Computed values

| formula | symmetry | method | result |
|---|---|---|---|
| MoBO3 | R-3c | HSE06 | theoretical Eg (direct) 3.32 eV |
| Sr4As2O | I4/mmm | HSE06 with spin-orbit coupling where it matters, over all directions | me* 0.30 mₑ |